Calculated properties

4H-SiC (P63mc) with Bi on 0.781% of the Si sites (3.8×10²⁰ cm⁻³), periodic array of neutral dopants, site beside 4 C (quasi-cubic), at the undoped r2SCAN lattice, site symmetry 3m; r²SCAN (remark: not checked against measurements; another form is close in energy, and other methods may prefer it); mean stress-free linear lattice strain: 0.187 %; relative c-axis expansion expected on cell optimization: 0.198 %; basal-plane strain upon cell relaxation: 0.182 %; relative change in lattice parameter per unit dopant concentration: 4.96 Å³; calculated band gap change due to dopant-induced lattice strain alone: 0.000 eV
gaseous Fe(C6H6)(C4H6)⁻, doublet, anion of: (benzene)(butadiene)iron; ωB97M-V//ωB97X-D3(BJ) (remark: the ion is at best metastable); E_elec(S = 3/2) − E_elec(S = 1/2): 0.35 eV
amorphous ternary oxide containing indium and zinc in a mole ratio of 1 to 5, In atom (bonded to 4 O at 2.03 to 2.10 Å), defect-free, quenched sample 6; LAK on r2SCAN geometries (remark: such values missed their lab check, which had only other elements; a learned potential made the glass); C_Q (e²qQ/h) of ¹¹⁵In: 248 MHz
copper (Cu) (space group Fm-3m, #225), (100) cleavage through a layer of substitutional Zn on Cu sites, 3.92 Zn per nm² or 1 per 4 primitive cells of the plane, neutral cell, cut between atomic planes 1.79 Å apart; r²SCAN (remark: this method missed its lab check); relaxed ΔW_sep per Zn atom (bulk-to-surface E_seg, negative if embrittling): -0.29 eV; relative shift of the relaxed separation work from the pure-crystal value: -5.2 %
monoclinic hafnium oxide, Si dopant on a Hf site complexed with a W dopant on a Hf site, in its lowest form at each charge; HSE (remark: the supercell may bias an open shell's anisotropy; its two charges lie on unlike sites or axes; not checked against measurements); (+1/0) charge transition level above the VBM at -1.5% hydrostatic volume change: 3.894 eV; (+1/0) charge transition level above the VBM at +1.5% hydrostatic volume change: 3.830 eV; defect level E(+1/0) − Ev, (001) biaxial strain of +2%: 3.754 eV; thermodynamic transition level ε(+1/0) relative to the valence band maximum, uniaxial stress along [100] giving -1% strain: 3.888 eV; thermodynamic transition level ε(+1/0) relative to the valence band maximum, uniaxial stress along [100] giving +1% strain: 3.823 eV
Ga_Al point defect close to the interface of amorphous Al2O3 on amorphous InGaZn4O7, 1.0 Å into the amorphous Al2O3 from interface 2, at a site bonded to 5 O; HSE (remark: one site in one model); total spin magnetisation in charge state 0: 0.00 μ_B; length of the shortest bond formed by the Ga atom, with O, charge state 0: 1.839 angstrom; IAO charge of the Ga atom, charge state 0: 1.10 e
the aqueous cleavage of the Si-Si bond of Si(OH)3-SiH2SiH3 (a cluster model of silicon) by OH⁻, 3 further explicit waters, etchant at 1 mol/L, associative path; PBE0-D3(BJ)/SMD//B3LYP-D4 (remark: this method missed its lab check); G(reactant complex) − G(separated reactants) at 25 °C: -20.4 kJ mol⁻¹; G(TS1) − G(separated reactants) for Si–O formation at 25 °C: 35.0 kJ mol⁻¹; Gibbs free energy of the first intermediate (adduct) relative to the separated reactants at 25 °C: 10.4 kJ mol⁻¹; free energy of the second transition state (Si–Si bond breaking) with respect to the isolated reactants at 25 °C: 17.1 kJ mol⁻¹; Gibbs free energy of the second intermediate (bond cleaved, new group on the central atom) relative to the separated reactants at 25 °C: -27.9 kJ mol⁻¹; G_rel of the 3rd TS (H transfer, T = 25 °C, zero at separated reactants): -20.3 kJ mol⁻¹
Ge(110), with one H on each top Ge atom, etch step (*Ge)(*GeH)GeF2 → the surface without it + GeF2(g) (GeF2 leaving; once the site has reacted with 1 HF), 1.36 nm² cell; transition-state theory on rev-vdW-DF2//r2SCAN+rVV10 (remark: r2SCAN+rVV10 missed its lab check on barriers); log₁₀ k at 25 °C (barrier crossing, k in s⁻¹): -6.0; log₁₀ k at 250 °C (barrier crossing, k in s⁻¹): 2.6; log₁₀ k at 600 °C (barrier crossing, k in s⁻¹): 7.2
SiH3SiH2SiH2* on Ni/Si-terminated NiSi(111) with 1.9 EtCp/nm², 1.54 nm² cell; r2SCAN+rVV10//rev-vdW-DF2 (remark: the same calculation in rev-vdW-DF2 missed its lab check on clean surfaces; the clean surface's cell may differ in width); shift in adsorption energy vs. the clean surface (positive if weaker): 0.07 eV
(110)-oriented MgF2 surface, reaction Mg* + 2 F* + 2 NMe3(g) → Mg vacancy + MgF2(NMe3)2(g) at a top Mg atom (originally bonded to 5 F), 1.58 nm² cell; HSE06-D3(BJ)//r2SCAN+rVV10 (remark: not checked against measurements); overall reaction energy, normalised to the number of atoms removed: 3.50 eV
reaction ScBr3* + Al* → ScBr2* + AlBr* on Al/Sc-terminated Al3Sc(111) precovered with 16.4 Al per nm², 1.16 nm² cell; rev-vdW-DF2 (remark: the surface itself rearranges; the layer rearranges into a lower form than its reference); Sc-Br separation at the saddle point for the dissociating bond: 4.46 angstrom; dTS(Br-Al), forming bond: 2.94 angstrom; abs(ν_imag) at the TS, rigid slab: 45 cm⁻¹; net Bader charge on the adsorbate in the activated complex: -0.56 e; ZPVE correction to the forward barrier height: 0.00 eV
c-silicon, substitutional Pt atom complexed with a F interstitial defect, net spin 1 μB at charge 0 and 0 μB at charge -1, in a metastable form at charge -1; HSE06 + one-dimensional multiphonon theory (remark: from an extrapolated curve; such values missed their lab check badly, and real capture can be far faster); electron capture cross-section σn at 300 K via direct multiphonon emission, defect charge q = 0 before capture: 1.8e-15 cm²; electron capture cross-section σn at 150 K via direct multiphonon emission, defect charge q = 0 before capture: 3.2e-15 cm²; electron capture cross-section σn at 450 K via direct multiphonon emission, defect charge q = 0 before capture: 1.3e-15 cm²; direct multiphonon rate coefficient for electron capture at T = 300 K into the defect with initial charge q = 0: 3.8e-08 cm³/s; local Arrhenius activation energy of the electron-capture cross-section σn at about 300 K, trap charge 0 before capture: -0.02 eV
amorphous In-Zn oxide (In:Zn = 1:3), O atom (bonded to 3 In and 1 Zn; 2.75 Å from the defect) at an O vacancy holding one H (charge +1; as H on metal; the missing O was bonded to 1 In and 3 Zn; nearest metals Zn at 1.8 Å, Zn at 2.0 Å, In at 2.4 Å, Zn at 2.5 Å and Zn at 3.0 Å); LAK on r2SCAN geometries (remark: such values missed their lab check; a learned potential made the glass); C_Q(¹⁷O): -2.52 MHz
amorphous ternary oxide containing indium and gallium in a mole ratio of 1 to 5, In atom (bonded to 6 O at 2.12 to 2.30 Å), defect-free, quenched sample 8; LAK on r2SCAN geometries (remark: such values missed their lab check, which had only other elements; a learned potential made the glass; the sign means little, as η is near 1); C_Q (e²qQ/h) of ¹¹⁵In: 188 MHz
Al2O3 film on (0001)-oriented 4H-SiC, O atom (bonded to 1 Si at 1.72 Å and 2 Al at 1.87 to 1.96 Å; 2.3 Å from the defect's centre; 0.9 Å into the amorphous Al2O3 from the interface at the Si face (0001) of 4H-SiC) at an O vacancy (charge 0; 2.9 Å into the amorphous Al2O3 from the interface at the Si face (0001) of 4H-SiC) in a stack; r2SCAN ΔSCF on HSE06 geometries (remark: atoms' shifts narrowly missed their lab check; one small model of the interface); O 1s core-level shift relative to the same atom in the defect-free structure: 0.11 eV
aqueous reaction H3PO4 + Si(OH)3(OSc(OH)2(H2O)) → Sc(OH)2(OP(O)(OH)2)(H2O) + Si(OH)4, undissociated molecules at 1 mol/L in pure water, no explicit solvent; r2SCAN-D4/SMD//B3LYP-D4 (remark: checked against only a few measurements); reaction free energy at 25 °C: -41.5 kJ mol⁻¹
aqueous OH⁻ cleavage of the Si-Sb bond of the Si(OH)3-SbH2 cluster, a model of antimony-doped silicon, 3 further explicit waters, etchant at 1 mol/L, associative path; ωB97M-V/SMD//B3LYP-D4 (remark: this method missed its lab check); electronic energy of the post-reaction complex with respect to the separated reactants: -155.1 kJ mol⁻¹
ligand redistribution SnCl4(g) + SiH(CH3)3(g) → SnHCl3(g) + SiCl(CH3)3(g); ωB97M-V//ωB97X-D3(BJ) (remark: not checked against measurements); H(TS) − H(separated reactants) at 298 K on the singlet (S = 0) surface: 108.2 kJ mol⁻¹
Al2AsSb (space group P-4m2, #115), Ni interstitial defect, an ordered alloy; HSE (remark: a lower state may be missing; spin-orbit coupling matters here, and is left out; less sure for a partly filled d or f shell; this method missed its lab check); (+/0) thermodynamic transition level above the valence band edge: 0.47 eV; (+/0) thermodynamic transition level below the conduction band edge: 0.87 eV
AlN(0001) slab with three F adatoms per four first-layer Al atoms, surface Al atom (bonded to 3 N; 2.0 Å below the adsorbate-free surface's top heavy atom) beside intact adsorbed SiH2Cl2, coverage 1.00 per nm²; r2SCAN on r2SCAN+rVV10 geometries (remark: the slab has an unscreened polarization field; at best metastable, as a reacted form is lower; a bond of the surface opens); ground-state q_Bader(Al): 2.37 e; q_Bader(Al) with the core hole (hole charge included): 2.58 e
a-In–Ga–Zn–O with cation ratio In:Ga:Zn = 5:1:6, O atom (bonded to 2 In and 2 Zn at 2.01 to 2.16 Å), defect-free, quenched sample 7; r2SCAN with semicore states (remark: such values missed their lab check; a learned potential made the glass); C_Q(¹⁷O): -2.05 MHz
Si2N2O (space group Cmc21), Ni migration by the interstitial mechanism, path: the lowest for long-range travel along one line, charge +1; r²SCAN (remark: a rival form or path lies close; not checked against measurements); pressure derivative of the migration barrier, dE_m/dP: 4.5 Å³
Ru2Al3 (space group I4/mmm), Ta on Ru's site; r²SCAN (remark: not checked against measurements); Ta impurity formation energy, referenced to bulk Ta and bulk Ru: 1.83 eV
aqueous [VOF3(OH)]²⁻, distorted trigonal bipyramidal, doublet; B3LYP-D4/C-PCM with no outer waters; distance from the most positive H to its bonded O atom: 0.969 angstrom; vibrational ZPE: 56.9 kJ mol⁻¹; CN(V): 5
CdMg3Te4 (space group P-43m, #215), B interstitial defect, an ordered alloy; DD-RSH-CAM; shortest B–Te bond length, q = +3: 2.32 angstrom; shortest B–Cd bond length, q = +1: 2.18 angstrom; shortest B–Te bond length, q = 0: 2.12 angstrom; shortest B–Te bond length, q = -1: 2.23 angstrom; shortest B–Cd bond length, q = -2: 2.23 angstrom
Ti in the symmetric tilt Σ3(112)/[1-10] GB of fcc Ir, one solute atom per 0.72 nm²; r²SCAN (remark: this method missed its lab check); ΔE_seg for the most stable segregation site, bulk Ir substitutional reference (negative = attractive): 0.11 eV
amorphous Ga-Zn oxide (Ga:Zn = 2:1), Zn atom (with a share of the trapped electrons; neighbours O at 2.05, 2.05 and 2.09 Å; nearest metal Ga at 2.54 Å; 2.11 Å from the defect) at an O vacancy holding one H (charge -1; as H on metal; the missing O was bonded to 2 Ga and 2 Zn; nearest metals Ga at 1.8 Å, Zn at 2.1 Å, Zn at 2.1 Å, Ga at 2.4 Å and Ga at 3.3 Å); r2SCAN ΔSCF (remark: not checked against measurements; a learned potential made the glass; metals trap two of the electrons; includes a lasting rearrangement of the glass; without the cell's charged background, about 0.2 eV higher per unit of positive charge); Zn 2p BE shift vs. mean Zn BE of the defect-free film: 0.01 eV
antipolar orthorhombic (Pbca) ZrO2 co-doped with 6.25 cat.% Sc and 3.12 cat.% Mo, stress-free, one quasi-random Zr29Sc2MoO64 cell; r2SCAN+rVV10; Bader charge of Sc (average): 2.14 e; Bader charge of Zr (average): 2.69 e; Bader charge of Mo (average): 2.85 e; Bader charge of O (average): -1.33 e
adsorbate-free hexagonal La2O3(0001), F atom (bonded to C; one of 5 alike) of intact adsorbed hexafluoroacetylacetone (enol), coverage 0.83 per nm²; r2SCAN on r2SCAN+rVV10 geometries; ground-state q_Bader(F): -0.67 e; initial-state F 1s CLS range over like atoms (max − min): 0.29 eV
bixbyite In2O3 (space group Ia-3), Ti on In's site next to interstitial O, charge +2, spin 1/2, on the In site with 6 O at a mean 2.19 Å, about C1 symmetry, nucleus: In with 6 O at 2.09 to 2.27 Å, 2.27 Å from the atom with the most spin; HSE; e²Qq/h of ¹¹⁵In: 253 MHz; asymmetry parameter η: 0.17; Voronoi atomic spin population ρ: -0.002 electrons; s-projected spin magnetization within the atom's PAW sphere: -0.001 electrons; p-orbital spin population in the atom's PAW sphere: -0.002 electrons; d-orbital spin population in the atom's PAW sphere: -0.001 electrons
monoclinic zirconia, Cl dopant on an O site complexed with a Ge dopant on a Zr site, charge 0, spin 1/2, on the O site with 3 Zr at a mean 2.09 Å, about C1 symmetry, nucleus: O with 1 Ge at 1.99 Å and 2 Zr at 2.09 Å, 1.99 Å from the atom with the most spin; r2SCAN on HSE06 geometries (remark: this charge is never the stable one; in a test radical the isotropic part was over 25% off the all-electron value); isotropic hyperfine interaction with the oxygen-17 nucleus: -21.8 MHz; axial component of the ¹⁷O hyperfine tensor, (A∥ − A_iso)/2: -8.04 MHz
an extra Rh atom in amorphous AlN, mean over cells' lowest sites; DD-PBE0 on r2SCAN geometries (remark: not checked against measurements; a learned potential made the glass; charge or spin leaves the guest in some cells); (2+/+) thermodynamic transition level above the valence band edge: 0.92 eV